First-principles data

As measured, Ga0.5Al0.5As (alloy, F-43m) at ambient pressure has a thermal conductivity of 11 W/(m K) (alloy). We ran DFT-r2SCAN on CuPt-ordered Ga0.5Al0.5As (pressurized to 1.5 GPa) and found that its wavenumber of the lowest-lying optical phonon at the Brillouin zone centre (negative if imaginary) is 66.21 cm^-1, its mean phonon thermal conductivity κ_ph at a temperature of 300 K is 45.32 W/m-K, its κ_L perpendicular to c at 300 K is 47.46 W/m-K, its lattice thermal conductivity κ_L along c at 300 K is 41.05 W/m-K and its average κ_L at 300 K (isotopically pure) is 46.11 W/m-K.

When K2ScBiTe4 (P2/m) is calculated with DFT-HSE06, the hole conductivity effective mass (directional harmonic mean) is 0.695 mₑ.

Experiment gives unstrained SiC (cubic, F-43m) a smallest direct gap of 6.0 eV (300 K). We ran GFN1-xTB (tight binding) on 33R-SiC (R3m) (+1% biaxial strain in the (11-20) plane, other dimensions held) and found that its calculated lowest direct bandgap is 3.011 eV.

We ran LMBJ on Zn2Cd3Se2Te3 (R3m) (+0.75% isotropic strain within the (0001) plane) and found that its calculated lowest direct bandgap is 1.537 eV.

When TaIrGe (F-43m) is calculated with evGW0@r2SCAN, the calculated lowest direct bandgap is 2.352 eV.

When ZnMg3NaPAs2 (Pmm2) is calculated with DFT-PBEsol, the formation energy is -0.5 eV/atom.

When Ba2ZrTaO6 (Fm-3m) is calculated with r2SCAN+rVV10, the formation energy is -3.5 eV/atom.

When Ti3VC2Sn2 (P3m1) is calculated with r2SCAN+D3(BJ)+SOC, the calculated band gap E_g is 0.0 eV.

When NbTiPb2O6 (P4/mmm) ((001) biaxial strain, ε_∥ = +2%, ε_⊥ = 0) is calculated with DFT-HSE06 (remark: without LO-TO splitting), the highest optical phonon frequency at Γ is 592 cm^-1.

We ran HSE06+D3(BJ) on HfPt2S5Se (P3m1) and found that its calculated lowest direct bandgap is 1.352 eV.

When Li2KF3 (Immm) (-1.6% isotropic strain within the (010) plane) is calculated with DFT-HSE06, the atomic volume is 11 A^3/atom.

When BaMg6Al2 (P4/mmm) is calculated with revTPSS, the atomic volume is 25 A^3/atom.

When Pd9AlSn2 (P-3m1) is calculated with DFT-HSE06, the mean density of states in a window of roughly ±0.4 eV centred on E_F is 0.388 states/eV per atom, the shear modulus (VRH average) is 55.88 GPa, the E_VRH is 150.8 GPa, the highest Γ-point phonon frequency of the simulation cell is 217.4 cm^-1, the formation energy referenced to the Pm-3m phases of Pd3Sn and Pd3Al is 8.334 meV atom⁻¹ and the VRH Poisson's ratio is 0.350.

When CrMo2Pt6Zn3 (Cmmm) is calculated with WC (remark: not the ground state), the net magnetic moment μ is 0.3 μB/atom.

When AlKS2 (Ama2) is calculated with DD-PBE0, the calculated band gap E_g is 5.6 eV.

We ran SevenNet-0 (machine-learned potential) on Ba2V2Se2OF2 (I4/mmm) (-1.5% uniaxial strain along [100]) (remark: not the ground state; without LO-TO splitting) and found that its highest optical phonon frequency at Γ is 233 cm^-1.

When BaLaZn2Si2 (P-3m1) (+1% biaxial strain in the (0001) plane) is calculated with SevenNet-l3i5 (machine-learned potential), the atomic volume is 25 A^3/atom.

When Mg3N2 (R-3c) (-1% uniaxial deformation along [0001]) is calculated with PET-MAD-S 1.6+D3(BJ) (machine-learned potential), the atomic volume is 12 A^3/atom.

We ran PET-OMat-S (machine-learned potential) on Hg3NI3 (Pm) and found that its atomic volume is 33 A^3/atom.

We ran PET-OMat-S (machine-learned potential) on AlCo3Ta2 (Cmmm) (remark: without LO-TO splitting) and found that its highest optical phonon frequency at Γ is 381 cm^-1.

When Al3La (R-3m) is calculated with DFT-r2SCAN, the mean density of states in a window of roughly ±0.4 eV centred on E_F is 0.351 states/eV per atom.

We ran DFT (LDA) on Pb5SSeTe3 (R3m) and found that its atomic volume is 29 A^3/atom.

When SnCuPdPt (I-4m2) is calculated with DFT-r2SCAN, the wavenumber of the lowest-lying optical phonon at the Brillouin zone centre (negative if imaginary) is 77.18 cm^-1, the 300 K lattice-scattering resistivity in the basal plane is 10.38 μΩ-cm, the phonon-limited resistivity along the c axis at 300 K is 5.492 μΩ-cm, the electron-phonon mass enhancement parameter λ is 0.318 and the electronic MFP λ_e (T = 300 K) is 15.55 nm.

We ran TM on In2CsRbSe4 (P-6m2) and found that its average electron effective mass is 0.17 mₑ.